Calculated properties

r²SCAN gives a Ga atom (neighbours O at 1.82, 1.84, 1.86 and 1.90 Å; nearest metal Ga at 3.02 Å; 2.58 Å from the defect) at interstitial H (charge +1; as a hydroxyl; nearest metals Ga at 2.4 Å, Zn at 2.5 Å, Ga at 2.5 Å, Ga at 2.6 Å and Zn at 3.3 Å) in amorphous Ga-Zn oxide (Ga:Zn = 2:1) (remark: not checked against measurements; a learned potential made the glass; without the cell's charged background, about 0.2 eV higher per unit of positive charge; with the core hole its sign may differ) an initial-state Ga 1s core-level shift (CLS) from the mean Ga binding energy in the defect-free film of 0.70 eV and a Ga 1s binding energy shift in the initial-state approximation, relative to the same atom without the defect of 0.61 eV.

r²SCAN gives a Ga atom (neighbours O at 1.92, 1.93, 2.00 and 2.09 Å; H at 1.56 Å; nearest metal Ga at 2.92 Å; 1.56 Å from the defect) at an O vacancy with one H 3.0 Å away (charge -1; as H on metal; the missing O was bonded to 3 Ga; the metals nearest to the vacant site are Ga at 1.0 Å, Ga at 1.8 Å, Ga at 2.5 Å, Ga at 3.0 Å and Ga at 3.2 Å) in Ga2O3 in the amorphous phase (remark: not checked against measurements; a learned potential made the glass; metals trap two of the electrons; includes a lasting rearrangement of the glass; without the cell's charged background, about 0.2 eV higher per unit of positive charge; with the core hole its sign may differ) an initial-state Ga 1s core-level shift (CLS) from the mean Ga binding energy in the defect-free film of -0.56 eV and a Ga 1s binding energy shift in the initial-state approximation, relative to the same atom without the defect of -0.56 eV.

r²SCAN predicts that a Ga atom (bonded to 4 O; 3.78 Å from the defect) at an O vacancy with one H 2.2 Å away (charge -1; as H on metal; the missing O was bonded to 2 Ga and 2 Zn; the metals nearest to the vacant site are Ga at 1.4 Å, Ga at 1.6 Å, Zn at 2.1 Å, Zn at 2.6 Å and Zn at 2.7 Å) in a-GaZnO (Ga:Zn = 1:1) (remark: not checked against measurements; a learned potential made the glass; metals trap two of the electrons; without the cell's charged background, about 0.2 eV higher per unit of positive charge; with the core hole its sign may differ) has an initial-state Ga 1s core-level shift (CLS) from the mean Ga binding energy in the defect-free film of -0.34 eV and a Ga 1s binding energy shift in the initial-state approximation, relative to the same atom without the defect of -0.02 eV.

r²SCAN gives a Ga atom (bonded to 4 O; 2.71 Å from the defect) at interstitial H (charge -1; as a hydroxyl; nearest metals Ga at 2.3 Å, Ga at 2.3 Å, Ga at 2.7 Å, In at 2.8 Å and In at 2.9 Å) in amorphous indium gallium zinc oxide with an atomic ratio of In:Ga:Zn = 2:3:1 (remark: not checked against measurements; a learned potential made the glass; metals trap two of the electrons, and in HSE06 such forms are almost never as stable as charge +1; without the cell's charged background, about 0.2 eV higher per unit of positive charge; with the core hole its sign may differ) an initial-state Ga 1s core-level shift (CLS) from the mean Ga binding energy in the defect-free film of 0.27 eV and a Ga 1s binding energy shift in the initial-state approximation, relative to the same atom without the defect of -0.04 eV.